[r²SCAN] amorphous Ga-Zn mixed oxide with a molar Ga-to-Zn ratio of 2:1, Ga atom (bonded to 4 O; 3.14 Å from the defect) at an O vacancy holding two H (charge +2; as one H on metal and a hydroxyl; the missing O was bonded to 2 Ga and 1 Zn; nearest metals Zn at 1.7 Å, Ga at 1.8 Å, Ga at 3.1 Å, Ga at 3.3 Å and Ga at 3.3 Å) (remark: not checked against measurements; a learned potential made the glass; includes a lasting rearrangement of the glass; without the cell's charged background, about 0.2 eV higher per unit of positive charge; with the core hole its sign may differ): initial-state ΔBE(Ga 1s) vs. the Ga mean in the defect-free film = -0.38 eV, defect-induced initial-state shift in the Ga 1s binding energy of the same atom = -0.08 eV
[r²SCAN] amorphous Ga-Zn mixed oxide with a molar Ga-to-Zn ratio of 1:1, Ga atom (bonded to 5 O; 3.54 Å from the defect) at interstitial H (charge +1; as a hydroxyl; nearest metals Ga at 2.4 Å, Zn at 2.4 Å, Ga at 2.7 Å, Ga at 2.7 Å and Zn at 2.9 Å) (remark: not checked against measurements; a learned potential made the glass; includes a lasting rearrangement of the glass; without the cell's charged background, about 0.2 eV higher per unit of positive charge; with the core hole its sign may differ): initial-state ΔBE(Ga 1s) vs. the Ga mean in the defect-free film = 0.23 eV, defect-induced initial-state shift in the Ga 1s binding energy of the same atom = 0.03 eV